Calculated properties

| Compound | Symmetry | Theory | Average interband contribution to Im(ε) in the 800–2500 nm range |
|---|---|---|---|
| Y2Zn15Al2 | R-3m | r2SCAN | 42 |
| BaAl3Si | I4mm | r2SCAN | 27 |
| SrRu2Al2B | P4/mmm | r2SCAN | 18 |
| CaPdN | P42/mmc | r2SCAN | 7.0 |
| CaCuAs2 | Cmcm | r2SCAN | 9.5 |
| Ti2CrPt | P4/mmm | r2SCAN | 34 |
| Ca3RhGa3Ge2 | P-62m | r2SCAN | 18 |
| CaLa2Mg3 | P4/mmm | r2SCAN | 38 |
| Pd8In2Ga | Immm | r2SCAN | 39 |
| Zr2RuSi2 | C2/m | r2SCAN | 32 |
| Sc2WRuC3 | Cm | r2SCAN | 33 |
| ZrPdGa | P6_3/mmc | r2SCAN | 29 |